formula; space group; system; method; remark; maximum site-projected spin moment [μB]
IrCo₂Al; P4/mmm; -; GGA-PBEsol; doubtful; 0.340
Li₃Fe₃PdO₈; R3̄m; +1.6% biaxial strain in the (0001) plane; HSE06 hybrid DFT; -; 4.206